Simulation summary

crystal & symmetry & case & theory & remark & result \\
\hline
Li$_{2}$F & P$\bar{3}$m1 & uniaxial [11$\bar{2}$0] strain of -0.8% & SCAN & doubtful & density of states within about 0.2 eV of the Fermi energy 0.121 states/eV per atom \\
PtIrSi$_{2}$ & Pmn2$_{1}$ & - & WC & - & density of states within about 0.2 eV of the Fermi energy 0.135 states/eV per atom \\
Au$_{3}$PdTh$_{2}$ & P$\bar{6}$m2 & - & DFT-PBEsol & - & density of states within about 0.2 eV of the Fermi energy 0.776 states/eV per atom \\
InTi$_{2}$N & P6$_{3}$/mmc & - & LAK & - & density of states within about 0.2 eV of the Fermi energy 0.519 states/eV per atom \\
NiCuSi2 & Pmn21 & - & DFT (LDA) & - & density of states within about 0.2 eV of the Fermi energy 0.397 states/eV per atom \\
ordered In$_{0.5}$Sc$_{0.5}$N & P4/mmm & in the YScN$_{2}$ lattice & DFT-PBE & doubtful & density of states within about 0.2 eV of the Fermi energy 0.009 states/eV per atom \\
IrLaRbO$_{4}$ & I4mm & - & DFT (r2SCAN) & - & density of states within about 0.2 eV of the Fermi energy 0.593 states/eV per atom \\
ordered W$_{0.5}$Mo$_{0.5}$N & Pmm2 & (010) in-plane biaxial strain of -0.5% & DFT-PBE & - & density of states within about 0.2 eV of the Fermi energy 0.498 states/eV per atom; average band velocity magnitude at E$_{F}$ 5.742 10⁵ m/s; strain energy E$_{s}$ 1.008 meV/atom; direction-averaged in-plane stress σ$_{ip}$ (positive for tension) -3.219 GPa \\
WSi & Cmmm & - & DFT (r2SCAN) & - & density of states within about 0.2 eV of the Fermi energy 0.527 states/eV per atom \\
ε-copper(I) antimonide & Pmmn & - & AM05 & - & density of states within about 0.2 eV of the Fermi energy 0.281 states/eV per atom \\
Co$_{4}$ScSi & P$\bar{6}$m2 & ε$_{biax}$ = +2.4% in the (0001) plane, all other strains zero & DFT-PBE & - & density of states within about 0.2 eV of the Fermi energy 1.159 states/eV per atom; spin polarization around the Fermi energy -61.60 %; maximum local spin moment 1.521 Bohr magnetons; direction-averaged in-plane stress σ$_{ip}$ (positive for tension) 7.646 GPa \\
PdIrCr$_{6}$ & P$\bar{6}$m2 & - & DFT-PBEsol & - & density of states within about 0.2 eV of the Fermi energy 1.387 states/eV per atom \\
NiAs-type PbPt & - & - & RPBE & - & density of states within about 0.2 eV of the Fermi energy 0.494 states/eV per atom; average band velocity magnitude at E$_{F}$ 7.904 10⁵ m/s \\
molybdenum monoarsenide & I4$_{1}$md & (001) in-plane biaxial strain of +1% & DFT-PBE & - & density of states within about 0.2 eV of the Fermi energy 0.693 states/eV per atom; average band velocity magnitude at E$_{F}$ 3.527 10⁵ m/s \\
BaWSb2 & I4/mmm & - & DFT-PBEsol & - & density of states within about 0.2 eV of the Fermi energy 0.476 states/eV per atom \\
rutile molybdenum(IV) oxide & - & - & PW91 & doubtful & density of states within about 0.2 eV of the Fermi energy 0.503 states/eV per atom; spin polarization around the Fermi energy 32.68 % \\